| Crystal | Symmetry | Method | Hole eff. mass (b direction) [mₑ] |
|---|---|---|---|
| Cs2Mn(AsO4)(CO3) | P2_1/m, monoclinic | r2SCAN+U | 3.8 |